DFT (r2SCAN) run on Ca27SeO53 (I4mm) finished: formation energy per atom = -2.05 eV per atom
r2SCAN+rVV10 run on AlCdAgTe3(010) surface (Cm) finished: IP = 5.43 eV